Computed values

We ran DFT (r2SCAN) on the Re/c-BN(110) interface and found that its areal energy density of the interface is 4.08 J m-2.